First-principles data

Compound & Symmetry & Theory & Remark & ΔE_f [eV atom⁻¹] & experimental value \\
\hline
monoclinic antimony(III,V) oxide & C2/m & PBEsol+D3(BJ) & doubtful: it includes the strain energy of another functional's geometry & -1.03 & Sb2O4 (phase not stated): formation enthalpy = -213 kcal/mol, or -1.539 eV/atom (298 K) \\
orthorhombic copper metagermanate & - & HSE06 & not the ground state; doubtful: it includes the strain energy of another functional's geometry & -1.32 & - \\
trigonal ordered Cd0.5Hg0.5S & P3m1 & HSE06 & - & -0.52 & - \\
ZrRu2In & Fm-3m & r2SCAN & - & -0.46 & - \\
tetragonal Au3 In1 Sb2 & I4/mmm & vdW-DF3-opt2 & doubtful: it includes the strain energy of another functional's geometry & -0.08 & - \\
monoclinic Ca4 I2 S1 Te1 & P2/m & optPBE-vdW & - & -1.65 & - \\
Ti3Ni3In2Ga & Amm2 & PBEsol & - & -0.41 & - \\
rhombohedral Cs1 P1 Sn1 & R3m & LDA & - & -0.45 & - \\
orthorhombic Hg1 Mg2 S1 Te2 & Imm2 & HSE06 & - & -0.82 & - \\
tetragonal As4 Cd1 Ge2 Mg1 & I-4 & HSE06 & doubtful: it includes the strain energy of another functional's geometry & -0.26 & - \\
monoclinic Al2 Cu1 Ti3 & P2/m & PBEsol & - & -0.30 & - \\
orthorhombic O4 Rh1 W1 & Cmmm & AM05 & doubtful: it includes the strain energy of another functional's geometry & -1.54 & - \\
tetragonal As1 Ba1 Ge1 Ru2 & I4mm & r2SCAN+SOC & - & -0.66 & - \\
cubic F6 Hf1 Ta1 & Fm-3m & vdW-DF3-opt2 & doubtful: a missing or small moment may come from starting with too little spin, or none & -2.89 & - \\
orthorhombic Pb3 S4 & Pbam & r2SCAN-L & - & -0.47 & - \\
orthorhombic N3 Nb2 Ta1 & Amm2 & r2SCAN & - & -1.34 & - \\
wurtz-stannite CZSiS & - & PET-OMat-S+D3(BJ) (machine-learned potential) & - & -0.62 & - \\
tetragonal Al1 Cu3 & P4/mmm & r2SCAN & - & -0.19 & Al1 Cu3 (phase not stated): formation enthalpy = -16.8 kcal/mol (298 K) \\
rhombohedral C5 Mo1 Si3 Ta1 & R3m & LAK & doubtful: it includes the strain energy of another functional's geometry & 0.09 & - \\
tetragonal Ru1 Ta3 & P4/mmm & r2SCAN & - & -0.31 & - \\
monoclinic C1 Ge3 Si2 & Cm & LDA & doubtful: it includes the strain energy of another functional's geometry & 0.22 & - \\
Hf2NbN3 & Immm & HSE06 & - & -1.55 & - \\
orthorhombic B4 Hf1 Y1 & Pmmm & r2SCAN & - & -0.83 & - \\
IrPt3 & Pmmm & r2SCAN & - & 0.06 & - \\